Computed values

We ran LDA on YBiO<sub>2</sub>Cl<sub>2</sub> (space group P2<sub>1</sub>/m, monoclinic) (2 + 2 superlattice) and found that its mean electron mass is 0.77 electron masses.

We ran PET-OMat-S (machine-learned potential) on SnCdSeS (space group R-3m, rhombohedral) (2 + 2 superlattice) and found that its elastic constant C44 is 23.69 GPa.

When a sheet of InGaS<sub>2</sub> (two layers, turned 180°, S over In) is calculated with rev-vdW-DF2, the binding energy of the two layers is 0.253 J/m².

We ran PET-MAD-S 1.6 (machine-learned potential) on TaWMo<sub>4</sub> (space group Cmmm, orthorhombic) (1 + 1 superlattice) and found that its shear modulus (Hill average) is 97.31 GPa, its Young's modulus (Hill average) is 248.5 GPa, its Poisson's ratio (Hill average) is 0.277, its longitudinal speed of sound in a polycrystal is 4.954 km/s, its transverse speed of sound in a polycrystal is 2.752 km/s and its elastic Debye temperature is 361.2 K.

When Cu<sub>2</sub>In<sub>5</sub>Sn (space group P4mm, tetragonal) is calculated with WC, the density of states within about 0.4 eV of the Fermi level is 0.382 states/eV per atom.

We ran HSE06 on a sheet of MgI<sub>2</sub> (magnesium iodide) (two layers, parallel, I over I) and found that its electron affinity is 2.5 eV.

When a sheet of BiSbTe3 (two layers, turned 180°, Te over Te) is calculated with HSE06, the computed smallest direct gap is 1.147 eV.

We ran PBE+D3(BJ) on W<sub>4</sub>Se<sub>7</sub>S (space group Cm, monoclinic) and found that its mean distance from W to its 6 nearest neighbours is 2.520 Å.

We ran PBEsol on TaNb<sub>3</sub>As<sub>2</sub>P<sub>2</sub> (space group Pmm2, orthorhombic) and found that its density of states within about 0.4 eV of the Fermi level is 0.237 states/eV per atom.

When NbWMo<sub>6</sub> (space group Pmmm, orthorhombic) (1 + 1 superlattice) is calculated with r²SCAN, the density of states within about 0.4 eV of the Fermi level is 0.491 states/eV per atom.

When RuPtNi<sub>2</sub>Si<sub>2</sub>Ge<sub>2</sub> (space group Pm, monoclinic) (1 + 1 superlattice) is calculated with MACE-MPA-0 (machine-learned potential), the volume is 14 Å³ per atom.

We ran HSE06 on a sheet of WS2 (two layers, turned 180°, S over a hollow) and found that its ionization potential is 5.7 eV.